Simulation summary

At the RPBE ΔSCF on r²SCAN+rVV10 geometries level, a surface Ta atom (bonded to 5 N, and to O of the adsorbate; 0.1 Å below the adsorbate-free surface's top heavy atom; Ta-N 1.96 to 2.35 Å, Ta-adsorbate O 1.94 Å) beside reacted O3 (split into 3 × O (on Ta)) on clean c-TaN(100) with a distorted structure (areal coverage of 0.65 per square nanometer) (remark: its lab check passed, but had no case like this; the thin slab distorts; the surface is metastable, as it has a lower form; the slab is probably too thin, so it may be 0.4 eV off; other products may be lower) shows an EB(Ta 4f7/2) − EB(substrate Ta 4f7/2) of 0.40 eV.